Y₄PtGa₃ (#8), neutral interstitial Ga, 32-site supercell, all Δμ = 0 relative to the elemental phases; MACE-MPA-0 (machine-learned potential); formation energy: 0.48 eV
(1 0 0)-oriented ordered Si₀.₅Ge₀.₂₅Sn₀.₂₅ surface (#40), 10.0 Å thick hydrogen-passivated film; TPSS; ionization energy: 4.51 eV
(1 1 0)-oriented VTc surface (#221), film thickness 4.2 Å; v2-sregTM; work function: 4.60 eV
TaWMo2Ru2Pt2 (Cmmm); HISS; volume: 14.8 Å³/atom
Ta₂Pt₃S₂Se₈ (#12); r2SCAN+D3(BJ); volume: 21.4 Å³/atom
Sr3CuPtO6 (C2/c); HISS (remark: not the ground state; doubtful); computed widest gap near the Fermi level: 4.019 eV
ZrSSe (#62); DFT-r2SCAN; lattice constant a: 9.829 Å; lattice constant b: 3.934 Å; lattice constant c: 6.800 Å
Sc2Al3Ge2 (C2/m), (100) surface, 14.4 Å film; DFT-PBEsol; density of states within about 0.2 eV of the Fermi level: 0.431 states/eV per atom
CaGe3 (I4/mmm), (101) surface, 12.6 Å film; DFT-r2SCAN; surface energy: 0.61 J/m2
In (P63/m), (11-20) surface, 8.8 Å film; DFT-r2SCAN; surface energy: 0.30 J/m2; vs lab value: In (phase not stated): mean surface energy 0.674 J/m² (high temperature, printed temperature unit doubtful)
TiHf2S6 (P-31m), sheet, 1 layer; DFT-HSE06; ionization energy: 6.75 eV
NbMo₁₇C₉ (#8); DFT-HSE06; density of states within about 0.4 eV of the Fermi level: 0.490 states/eV per atom
AuGaS₂ (#166), N substitutional on S, 1 in every 14 substituted; DFT-PBEsol; substitution energy: 2.20 eV
Mg5Zn (R32), neutral Mg-on-Zn antisite, 48-atom cell, Zn-rich; DFT-PBEsol; formation energy: 0.01 eV
SbP₅ (#8), Te substitutional on P (site 2 of 5), 1 in every 30 substituted; r2SCAN+D3(BJ)-ATM+SOC (remark: doubtful: it includes the strain energy of another functional's geometry); substitution energy: 1.01 eV
ordered Cs₁.₅Rb₀.₅CdPb (#6), Al substitutional on Pb (8-fold site), 1 in every 8 substituted; DFT-PBEsol; net spin moment of the cell: 1 μB; largest spin moment on one atom: 0.143 μB